Computed values

At the a tunnelling model on HSE06 with spin–orbit coupling level, B for Si in plane 4 (site 8, with 4 Si as neighbours) at a contact of amorphous Ti0.50Si0.50 on Si, wide sample 7 shows a base-10 logarithm of the contact resistivity in Ω·cm² of -9.07.